DFT results

We ran r2SCAN+rVV10 with HSE06 band edges on antifluorite Na2O(111)/monoclinic BiVO4(110) and found that its valence offset (film less substrate) is 1.11 eV and its conduction offset (film less substrate) is 1.56 eV.
When Fm-3m K2Se(110) on F-43m GaP(110) is calculated with r2SCAN+rVV10 with HSE06 band edges, the valence offset (film less substrate) is -1.30 eV and the conduction offset (film less substrate) is -0.548 eV.
We ran r2SCAN+rVV10 on rhombohedral ZnPtF6(01-12)/hexagonal AlN(11-20) and found that its work of separation is 1.40 J/m², its shortest distance across is 1.82 Å and its interface dipole is 1.77 eV.
We ran r2SCAN+rVV10 on cubic CaS(100)/trigonal Pr2O2S(0001), lattice match 2 and found that its work of separation is 0.671 J/m², its shortest distance across is 2.39 Å and its interface dipole is 0.0554 eV.
When cubic SrTiO3(100)/orthorhombic As2O5(100) is calculated with r2SCAN+rVV10, the shortest distance across is 1.73 Å.
We ran r2SCAN+rVV10 with HSE06 band edges on a fcc Cu(100) contact on orthorhombic SrZrO3(010) (remark: this method failed a lab check: a barrier's change between two metals on one substrate) and found that its electron barrier is 1.69 eV and its hole barrier is 3.62 eV.
When cubic Cu3VS4(100)/cubic SrO(100) is calculated with r2SCAN+rVV10 with HSE06 band edges, the valence offset (film less substrate) is 0.443 eV and the conduction offset (film less substrate) is -2.33 eV.
When hexagonal Hf(0001)/cubic Ag2O(110) is calculated with r2SCAN+rVV10 (remark: this method failed a lab check: work of separation), the work of separation is 6.26 J/m².
We ran the RPA on formation and cohesion (on r2SCAN's orbitals) on SrTa2Ir2 in I4/mmm, no. 139 and found that its formation energy by the RPA is -0.42 eV per atom and its cohesive energy by the RPA is 6.85 eV per atom.
We ran r2SCAN+rVV10 with HSE06 band edges on B1 KF(100)/4H SiC(11-20) and found that its valence offset (film less substrate) is -5.57 eV and its conduction offset (film less substrate) is -0.317 eV.
We ran r2SCAN with hybrid band edges on an amorphous Zr0.9Ba0.1O1.9/GaN stack (remark: a learned potential made the glass) and found that its hole barrier is 0.959 eV.
We ran r2SCAN+rVV10 on Fm-3m Au(100) on Pa-3 RuS2(100) (remark: this method failed a lab check: work of separation) and found that its work of separation is 1.50 J/m².